Calculated properties

Calculations on TiRh6Ga (P4/mmm) with r2SCAN meta-GGA yield a per-atom electron population of the occupied Ga(4p) states of 2.2 and a barycentre of the filled part of the Ga 4p band referenced to the Fermi energy of -3.97 eV.
Calculations on Ba7Ir6O19 (C2/m) with r2SCAN meta-GGA yield a per-atom electron population of the occupied Ba(5p) states of 5.9, a normalized first moment of the occupied Ba 5p projected density of states about the VBM of -12.23 eV, a per-atom electron population of the occupied Ir(5d) states of 6.7, a normalized first moment of the occupied Ir 5d projected density of states about the VBM of -4.05 eV, a per-atom electron population of the occupied O(2p) states of 5.0 and a normalized first moment of the occupied O 2p projected density of states about the VBM of -4.05 eV.
Calculations on HfPd6Cu (P4/mmm) with r2SCAN meta-GGA yield a per-atom electron population of the occupied Hf(5d) states of 2.7, a barycentre of the filled part of the Hf 5d band referenced to the Fermi energy of -3.15 eV, a per-atom electron population of the occupied Pd(4d) states of 9.3, a barycentre of the filled part of the Pd 4d band referenced to the Fermi energy of -2.78 eV, a per-atom electron population of the occupied Cu(3d) states of 9.8 and a barycentre of the filled part of the Cu 3d band referenced to the Fermi energy of -2.02 eV.
Calculations on La3EuO4Cl4 (Pmm2) with r2SCAN meta-GGA yield a per-atom electron population of the occupied Eu(4f) states of 6.2, a normalized first moment of the occupied Eu 4f projected density of states about the VBM of -1.03 eV, a per-atom electron population of the occupied O(2p) states of 4.7, a normalized first moment of the occupied O 2p projected density of states about the VBM of -1.44 eV, a per-atom electron population of the occupied Cl(3p) states of 5.4 and a normalized first moment of the occupied Cl 3p projected density of states about the VBM of -2.13 eV.